Calculated properties

Formula & Symmetry & Case & Functional & Remark & Result \\
\hline
Si$_4$Sn & Imm2 & Pb$_{\mathrm{Sn}}$, 1/10 substitution & r2SCAN & - & cell length a 4.003 angstrom; b-axis lattice constant 20.10 angstrom; unit-cell parameter c 5.662 angstrom; average nearest-neighbor distance at the 4-coordinate dopant site 2.620 angstrom; relative change in volume per atom 0.293 % \\
NPdV$_3$ & R$\bar{3}$m & S$_{\mathrm{N}}$, 1/7 substitution & HSE06 & doubtful: the cells may differ in a second way, such as a distortion that only some of them made, so their differences needn't come from the stated change & mean density of states in a window of roughly ±0.4 eV centred on E$_F$ 0.514 states/eV per atom \\
Ga$_3$Nb$_{10}$Sn$_3$ & P1 & H$_{\mathrm{i}}^{0}$, 32-atom supercell & r2SCAN & - & maximum host-atom displacement 0.053 angstrom \\
Mo$_3$V$_4$ & R$\bar{3}$m & - & PBEsol & - & ΔH$_f$ -0.1 eV/atom \\